Crystal & Space group & Case & Method & Result \\
\hline
La3PbC & Pm-3m & - & r²SCAN+rVV10 & crystallographic density D$_x$ 7.44 g/cm^3; cohesive energy 5.28 eV per atom; density of states at the Fermi level 0.49 per eV per atom \\
HfPdAs & P-62m & - & r2SCAN & ΔH$_f$ -0.83 eV per atom \\
BaCuLaO$_4$ & I4mm, tetragonal & neutral missing O atom & r2SCAN & net moment change per monovacancy (ΔM$_{vac}$) 0.00 μ_B \\
(001) CsInO$_6$Zr$_2$ surface & P$\bar{1}$, triclinic & - & r²SCAN+rVV10 & IP 4.30 eV \\